First-principles data

Formula & Symmetry & Method & Remark & Result \\
\hline
Ba2CaTaO6 (barium calcium tantalum oxide) & C2/m, monoclinic & r²SCAN & - & states at the Fermi level per eV per atom of its element (Ba 5d) 0.064; states at the Fermi level per eV per atom of its element (Ca 3d) 0.023; states at the Fermi level per eV per atom of its element (Ta 5d) 0.010; states at the Fermi level per eV per atom of its element (O 2p) 0.90 \\
Hf-Pd-Al compound HfPdAl & P-62c, hexagonal & r²SCAN & - & states at Fermi level with spin-orbit coupling 0.41 per eV per atom \\
Pd-Au-Sn compound Pd2Au8Sn & C2/m, monoclinic & r²SCAN & - & interband ε2 (0.5 eV) 98; interband ε2 (0.75 eV) 43; interband ε2 (1 eV) 24; interband ε2 (1.25 eV) 18; interband ε2 (1.5 eV) 16; interband ε2 (2 eV) 13 \\
TiMnAs (titanium manganese arsenide) & Pnma, orthorhombic & r²SCAN & - & nearest neighbours (Mn–As) 2.45 Å; nearest neighbours (Ti–As) 2.62 Å \\
Ti-Ta-Ir compound Ti6TaIr5 & Cmmm, orthorhombic & r²SCAN & - & states at Fermi level with spin-orbit coupling 0.47 per eV per atom; cohesive energy with spin-orbit coupling 6.43 eV/atom \\
Bi2Cu2ZrO4S2 & I4/mmm & r²SCAN & - & quadrupole coupling size (Cu) 4.71 MHz; highest NQR line (Cu) 2.36 MHz; field gradient Vzz (Zr) 1.68 ×10²¹ V/m²; field gradient's asymmetry (Zr) 0.00; quadrupole coupling size (Zr) 7.14 MHz; highest NQR line (Zr) 2.14 MHz \\
Sr-Au-Sn compound SrAu2Sn2 & I4/mmm, tetragonal & r²SCAN & - & wavelength (dip in reflectance) 660 nm; reflectance (dip in reflectance) 47 % \\
K2Sb2SeS3 & P1, triclinic & r²SCAN+rVV10 & - & volume 30 Å³/atom \\
Ca2Cu2Au & C2/m & r²SCAN & - & elastic constant (C46) 2.9 GPa \\
V-Cr-Fe compound V6CrFe & Cmmm, orthorhombic & r²SCAN & - & largest spin moment within a sphere 1.61 μB \\
GaTi4N2S & P-6m2, hexagonal & r²SCAN & - & quadrupole coupling size (N) 0.066 MHz; highest NQR line (N) 0.050 MHz; field gradient Vzz (S) 3.54 ×10²¹ V/m²; field gradient's asymmetry (S) 0.00; quadrupole coupling size (S) 5.94 MHz; highest NQR line (S) 2.97 MHz \\
Pb3Mn5V2O16 (lead manganese vanadium oxide) & P-3m1, trigonal & r²SCAN+U & - & Curie temperature 66 K; mean field temperature 170 K; Curie Weiss temperature 140 K; magnon bandwidth 46 meV \\
Zr3RhS (zirconium rhodium sulfide) & Cmcm, orthorhombic & r²SCAN & - & field gradient Vzz (Rh) 12.3 ×10²¹ V/m²; field gradient's asymmetry (Rh) 0.76; field gradient Vzz (S) 0.90 ×10²¹ V/m²; field gradient's asymmetry (S) 0.37; quadrupole coupling size (S) 1.52 MHz; highest NQR line (S) 0.775 MHz \\
Ga4As3N & P-43m & r²SCAN & - & bulk modulus 88 GPa \\
Rb2MnS2 (rubidium manganese sulfide) & Ibam, orthorhombic & r²SCAN+rVV10 & - & elastic constant (C44) 3.9 GPa; elastic constant (C55) 14.5 GPa; elastic constant (C66) 6.3 GPa \\
Sc-Ni-Pt-Zn compound Sc4Ni2PtZn & R-3m, rhombohedral & r²SCAN & - & mean interband ε2 from 800 to 2500 nm 35 \\
Hf3NbC2As2 & P3m1, trigonal & r²SCAN & - & states at the Fermi level 0.43 per eV per atom \\
Pt7Ge (platinum germanide) & Fm-3m, cubic & r²SCAN & - & field gradient Vzz (Ge) 0.00 ×10²¹ V/m² \\
CaTh(BO3)2 & R-3, rhombohedral & r²SCAN & - & energy above hull 54 meV/atom; cohesive energy 7.00 eV/atom; density 5.07 g/cm³; formation energy with spin-orbit coupling -3.259 eV/atom \\
Au-Ga-Al compound Au2GaAl6 & Immm, orthorhombic & r²SCAN & metallic, and in good metals electrons carry most of the heat & bulk over shear modulus 2.01; longitudinal sound speed 5.19 km/s; transverse sound speed 2.84 km/s; mean sound speed 3.16 km/s; Debye temperature 359 K; minimum lattice thermal conductivity 0.88 W/(m K) \\
CaAu11Ga & C2/m & r²SCAN & - & states at the Fermi level per eV per atom of its element (Ca 3d) 0.23; states at the Fermi level per eV per atom of its element (Au 5d) 0.077; states at the Fermi level per eV per atom of its element (Ga 4s) 0.090; states at the Fermi level per eV per atom of its element (Ga 4p) 0.41 \\
MnCoSn4 & I422 & r²SCAN & - & volume 19 Å³/atom \\
Y-Pd-Cu compound Y6Pd5Cu & Cmmm, orthorhombic & r²SCAN & - & colour CIELAB (L*) 75; colour CIELAB (a*) 5; colour CIELAB (b*) 18; colour CIELAB (C*) 19 \\
Hf-Ti-Rh compound HfTiRh & P4/nmm, tetragonal & r²SCAN & - & plasma frequency 3.62 eV; rms Fermi velocity 4.02 ×10⁵ m/s; resistivity times mean free path 16.0 ×10⁻¹⁶ Ω m²; lowest plasma frequency 3.07 eV; highest plasma frequency 3.87 eV; resistivity times mean free path along best axis 14.2 ×10⁻¹⁶ Ω m² \\
Tl4MnIn3S8 (thallium manganese indium sulfide) & R-3m, rhombohedral & HSE & - & calculated band gap 0.0 eV \\
La3YSe6 (lanthanum yttrium selenide) & R-3, rhombohedral & r²SCAN+rVV10 & - & mean Bader charge (La) 1.88 e; mean Bader charge (Y) 1.97 e; mean Bader charge (Se) -1.27 e \\
LiAlB14 & Imma & r²SCAN & - & bulk over shear modulus 1.00; longitudinal sound speed 13.6 km/s; transverse sound speed 8.91 km/s; mean sound speed 9.76 km/s; Debye temperature 1476 K; minimum lattice thermal conductivity 4.5 W/(m K) \\
Mn3Fe2W(PO4)6 & P1, triclinic & r²SCAN+U & - & shear modulus 34.7 GPa; Young's modulus 93.2 GPa; Poisson ratio 0.34; density 3.80 g/cm³; hydrostatic bulk modulus 92.1 GPa; universal anisotropy index 1.7 \\
CuNpCl5 (copper neptunium chloride) & C2/c, monoclinic & r²SCAN+rVV10 shifted to the HSE06 gap & - & refractive index at long wavelengths 2.10; electronic permittivity 4.40; refractive index at 589 nm 2.77; birefringence at long wavelengths 0.199; birefringence at 589 nm 1.546; onset of direct absorption at 1 per μm 1.88 eV \\
CaCrGe2O6 & P21/c, monoclinic & r²SCAN+U & - & electron mass (at 12° from c) 0.44 m_e; electron mass (along b) 0.48 m_e; electron mass (at 12° from the normal to the bc plane) 0.53 m_e \\
Mg-Pt-Zn compound Mg2Pt2Zn3 & C2/m, monoclinic & r²SCAN & - & nearest neighbours (Pt–Zn) 2.53 Å; nearest neighbours (Mg–Pt) 2.73 Å \\
InBi2 & P6/mmm & r²SCAN+rVV10 & - & elastic constant (C11) 62.7 GPa; elastic constant (C12) 58.5 GPa; elastic constant (C13) 25.3 GPa; elastic constant (C33) 90.8 GPa; elastic constant (C44) 9.0 GPa \\